Simulation summary

compound  symmetry  method  formation energy [eV/atom]
monoclinic barium calcium zinc germanide Ba3CaZn4Ge4  C2/m  DFT-r2SCAN  -0.58